Computed values

r2SCAN predicts that Pt3Au (R-3m) (remark: metallic, and in good metals electrons carry most of the heat) has a bulk over shear modulus of 4.88, a longitudinal sound speed of 3.84 km/s, a transverse sound speed of 1.54 km/s, a mean sound speed of 1.74 km/s, a Debye temperature of 207 K and a minimum lattice thermal conductivity of 0.61 W/(m K).